DFT results

According to HSE06 on r2SCAN+rVV10 geometries, charge-compensated Y/Ti co-doped polar orthorhombic ZrO<sub>2</sub> (Pca2_1) with Y on 12.5% and Ti on 6.25% of cation sites and vacancies on 3.12% of O sites (stress-free, one quasi-random Zr26Y4Ti2O62 cell) (remark: not checked against measurements; the polar phase is strongly distorted) has a theoretical band gap (counting any defect levels) of 4.57 eV.

According to HSE06 on r2SCAN+rVV10 geometries, zinc blende Al0.75Sc0.25N with Mg on 18.8% of the cation sites and compensating vacancies on 6.25% of the N sites (stress-free, one quasi-random Al27Sc12Mg9N45 cell) (remark: not checked against measurements) has a highest filled level relative to the wurtzite phase's (aligned at the anions) of -0.43 eV and a lowest empty level relative to the wurtzite phase's (aligned at the anions) of -0.38 eV.

At the scalar-relativistic r2SCAN level, the P + Te system (two neutral atoms in free space) (lowest electronic state found) shows a highest occupied orbital energy (0.6 Å apart) of -3.21 eV, a highest occupied orbital energy (0.7 Å apart) of -2.87 eV, a highest occupied orbital energy (0.8 Å apart) of -2.86 eV, a highest occupied orbital energy (0.9 Å apart) of -2.80 eV, a highest occupied orbital energy (1 Å apart) of -2.79 eV and a highest occupied orbital energy (1.1 Å apart) of -2.82 eV.

According to r2SCAN + spin-orbit coupling, LaPt<sub>2</sub>B [P6<sub>2</sub>22] (r2SCAN structure) has a ballistic conductance per area (across the (0001) plane) of 0.257 ×10¹⁵ S/m², a ballistic conductance per area (across the (10-10) plane) of 0.197 ×10¹⁵ S/m², a ballistic conductance per area (across the (11-20) plane) of 0.198 ×10¹⁵ S/m² and a ballistic conductance per area (across the (10-11) plane) of 0.222 ×10¹⁵ S/m².

According to PBEsol on HSE06 geometries, a vacancy of Al next to a vacancy of N in wurtzite AlN [P63mc] (charge +1, spin 1/2, about C1 symmetry, nucleus: Al with 4 N at 1.88 to 1.90 Å, 4.62 Å from the atom with the most spin) has a quadrupole coupling eQVzz/h of ²⁷Al of 1.81 MHz and a net spin on the atom (in its Voronoi cell) of 0.004 electrons.

According to r2SCAN+rVV10, wz-Al<sub>0.67</sub>Sc<sub>0.33</sub>N with a cation-site La concentration of 12.5% (stress-free, one quasi-random Al26Sc16La6N48 cell) has a static permittivity perpendicular to c (at fixed strain) of 12.07 and a static permittivity along c (at fixed strain) of 15.83.

According to harmonic transition-state theory on optB88-vdW//rev-vdW-DF2, the reaction Mo((CH3)3CNH)N* → Mo((CH3)3CN)N* + H* on Mo/N-terminated β-Mo2N(001) (remark: the same calculation in rev-vdW-DF2 missed its lab check on barriers; the program warned about an electronic state) has a log10 of the backward rate constant in s⁻¹ (300 °C, per site at unit coverages) of 2.1.

According to ωB97M-V without VV10//ωB97X-D3(BJ), gaseous CHClBrI (name: bromochloroiodomethane) (remark: not checked against measurements) has a mean static electronic polarizability of 12.4 Å³.

According to ωB97M-V//ωB97X-D3(BJ), the gas-phase dissociative ionization e⁻ + HNO → NH + O⁺ + 2 e⁻ (remark: not checked against measurements; unsure, as CCSD(T) disagrees) has a thermochemical threshold energy at 0 K of 18.88 eV.

According to ωB97M-V//PBE0-D3(BJ), the gas-phase reaction CH3NHCH2CH2N(CH3)CH3 → CH3N(CH2)CH3 + CH3NHCH2 (remark: not checked against measurements) has a reaction enthalpy at 298 K of 295.3 kJ/mol.

At the r2SCAN meta-GGA level, F migration by the vacancy mechanism in α-Al2O3 [R-3c] (path: the lowest for long-range travel, on O's site, paired with a vacancy of O, charge +3) (remark: the pair may not be bound; not checked against measurements) shows a migration barrier of 1.55 eV.

At the LAK on r2SCAN geometries level, a Ga atom (bonded to 4 O; 3.74 Å from the defect) at an O vacancy (charge 0; the missing O was bonded to 3 Ga; nearest metals Ga at 1.5 Å, Ga at 1.7 Å, Ga at 2.2 Å, Ga at 3.3 Å and Ga at 3.5 Å) in Ga<sub>2</sub>O<sub>3</sub> in the amorphous phase (remark: such values missed their lab check; a learned potential made the glass) shows a quadrupole coupling C_Q of ⁷¹Ga of 24.0 MHz.